DFT results

Crystal & Symmetry & System & Functional & Remark & Quadrupole coupling eQVzz/h of ⁹¹Zr [MHz] & Net spin on the atom (in its Voronoi cell) [electrons] \\
\hline
monoclinic zirconium oxide & No. 14 & interstitial C atom, charge +1, spin 1/2, about C1 symmetry, nucleus: Zr with 7 O at 2.07 to 2.37 Å and 1 C at 2.34 Å, 2.34 Å from the atom with the most spin & PBEsol on HSE06 geometries & this charge is never the stable one & 17.7 & -0.001 \\
HfZrO4 & Pc & La on Hf's site, polar orthorhombic phase, Hf and Zr in alternate (001) planes, charge +1, spin 1, about C1 symmetry, nucleus: Zr with 7 O at 2.03 to 2.28 Å, 7.62 Å from the atom with the most spin & DD-PBE0 on HSE06 geometries & a lower, rearranged state exists; the defect's images may have set the spin's place & 23.9 & 0.008 \\